DFT results

MnP-type TeZr (space group Pnma, No. 62)
functional: r²SCAN+rVV10
incompressibility: 95 GPa

HfSc₂Se₄ (space group Cmmm, No. 65)
functional: r²SCAN, from the optical spectrum
free-carrier plasma energy: 4.05 eV

Al₂MgN₄Sn (space group I4̄2m, No. 121)
functional: r2SCAN meta-GGA
volumetric mass density: 4.37 g/cc
decomposition energy (negative if stable): 60 meV/atom
cohesive energy of the solid: 4.92 eV per atom

GeO₈P₂Zn (space group C2/m, No. 12)
functional: r²SCAN+rVV10
net spin moment: 0.00 μ_B/atom

Ta4BTe8 (space group Pbam), (100) surface
functional: r²SCAN+rVV10
electron work function: 5.13 eV

As₂FeSc₆ (space group P6̄2m, No. 189), (112̄1) surface
functional: r²SCAN+rVV10
γ_surf: 1.46 J/m2

Fe3Ni13 (space group P-6m2)
functional: r2SCAN meta-GGA
incompressibility: 211 GPa

Ni₆TaZr (space group P6̄m2, No. 187)
functional: the Boltzmann equation for a metal (r²SCAN, scaled by Ziman's formula, with PBEsol's spin-orbit correction)
ρph(77 K) from Ziman's formula (r2SCAN, with any SOC correction): 3.44 micro-ohm cm

Ca3Zn2Ge3 (space group Cmcm)
functional: r2SCAN meta-GGA
E_form: -0.60 eV per atom

Mg₃MoO₆ (space group R3̄, No. 148)
functional: r²SCAN+rVV10
computed electronic band gap: 2.81 eV

B₂Co₃Sm (space group P6/mmm, No. 191)
functional: r2SCAN meta-GGA
E_form: -0.35 eV per atom

Hg₂SeTe₃Zn₂ (space group C2, No. 5), temperature: 300, mass of: Hg, mass: 112.4
functional: Boltzmann equation in r²SCAN+rVV10, with Hg's mass set to 112.4
average lattice thermal conductivity at 300 K (BTE, r2SCAN) with the atomic mass of one element changed: 1.29 W/(m·K)
lattice thermal conductivity along the most conductive direction at 300 K (BTE, r2SCAN, atomic mass of one element changed): 1.42 W/(m·K)
κ_lat along the lowest-conductivity axis (T = 300 K, BTE, r²SCAN, mass of one atomic species changed): 1.23 W/(m·K)
κ_lat anisotropy ratio (max/min) at 300 K from the r2SCAN phonon BTE with mass substitution on a single element: 1.15
isotopically pure average lattice thermal conductivity at 300 K (r2SCAN, BTE, one element's mass changed): 1.30 W/(m·K)
r²SCAN BTE mode-averaged phonon linewidth normalized by frequency at 300 K with mass substitution on one element: 4.52 %

FeO₆SbZr (space group P2₁/c, No. 14)
functional: r²SCAN, with HSE06's ε∞
static k value: 21.4

BNi₆Si₂ (space group P6̄2m, No. 189)
functional: PBEsol, harmonic
lowest Γ-point optical phonon frequency (PBEsol, negative if imaginary): 161 cm⁻¹
PBEsol wavenumber of the highest mode at q = 0 with no LO-TO correction: 586 cm⁻¹
lowest phonon frequency at cell-doubling q-points (PBEsol, negative if imaginary): 17 cm⁻¹
largest imaginary phonon frequency from PBEsol (shown as negative, 0 if none): 0 cm⁻¹
maximum phonon frequency (PBEsol): 651 cm⁻¹
mean vibrational frequency calculated with the PBEsol functional: 260 cm⁻¹

CN₂Sc₆ (space group C2/m, No. 12)
functional: r2SCAN meta-GGA
r2SCAN resistivity of a square wire of width 8 nm at 300 K, including any spin-orbit correction: 31.0 micro-ohm cm
τ_Drude (300 K, r2SCAN, SOC-corrected where applicable): 19.2 fs
ρph(77 K) from Ziman's formula (r2SCAN, with any SOC correction): 1.94 micro-ohm cm
bare plasma frequency from the r2SCAN functional, after any correction for spin-orbit effects: 2.85 eV
relative temperature coefficient of the electron-phonon resistivity, d(ln ρ)/dT, at 300 K: 0.446 % per K
resistivity anisotropy ρ_max/ρ_min (r2SCAN, with any spin-orbit correction): 5.89

CInSc₂ MAX phase
functional: r2SCAN meta-GGA
computed electronic band gap: 0.00 eV

O₅SSn (space group Pnma, No. 62)
functional: HSE06 hybrid DFT
remark: without LO-TO splitting
top zone-centre optical mode: 1245 cm⁻¹

LuMn3B2 (space group P6/mmm)
functional: DFT (PBEsol)
average transport spin polarization P (phonon scattering only): 7 %
largest phonon-limited transport spin polarisation along any direction: 45 %
magnitude of the average transport spin polarization (electron–phonon scattering only): 7 %
lowest principal resistivity ρ_min at 300 K (phonon scattering only): 18.82 micro-ohm cm

CdSnGeAsP (space group P1)
functional: r²SCAN+rVV10
net spin moment: 0.00 μ_B/atom

AlF₅Tl₂ (space group P4/mmm, No. 123)
functional: DD-RSH-CAM with spin-orbit coupling
computed electronic band gap: 6.45 eV

Cd₂Se₃TeZn₂ (space group C2, No. 5)
functional: r2SCAN meta-GGA
net spin moment: 0.00 μ_B/atom

SrCa3O4 (space group R-3m)
functional: DD-r²SCANH with spin-orbit coupling
computed electronic band gap: 6.40 eV

DyPtSn (space group P-62m)
functional: r2SCAN meta-GGA
incompressibility: 122 GPa

cubic Laves phase HoPt₂
functional: r2SCAN meta-GGA
volumetric mass density: 16.71 g/cc
decomposition energy (negative if stable): 61 meV/atom
total density of states (TDOS) at EF: 0.49 per eV per atom

Au₂LaPt (space group C2/c, No. 15), (130) surface
functional: r2SCAN meta-GGA
γ_surf: 1.05 J/m2

monoclinic Gd₂MoO₆
functional: r2SCAN meta-GGA
E_form: -3.15 eV per atom

Ag2ZnSiO4 (space group Pc), (10-1) surface
functional: r2SCAN meta-GGA
γ_surf: 0.83 J/m2

La₂O₅Ra₂ (space group Cmce, No. 64)
functional: HSE06 hybrid DFT
E_form: -2.92 eV per atom

Be₃Se₄Zn (space group P4̄3m, No. 215)
functional: DD-r²SCANH with spin-orbit coupling
offset of the lowest direct gap above the band gap computed with DD-r²SCANH: 0.00 eV

Cu₄MgY (space group F4̄3m, No. 216)
functional: r2SCAN meta-GGA
r2SCAN-calculated λ × mean-squared phonon energy: 81 meV²
α²F-weighted log-average phonon energy from r2SCAN: 15.7 meV

NiTiF6 (space group R-3)
functional: r²SCAN+U
largest atom-resolved magnetic moment: 1.76 Bohr magnetons
spontaneous magnetization: 0.00 T
energy by which FM order is favored over the best competing order: -2 meV per magnetic atom

AgCuGaInTe₄ (space group I4̄, No. 82)
functional: r2SCAN meta-GGA
E_form: -0.36 eV per atom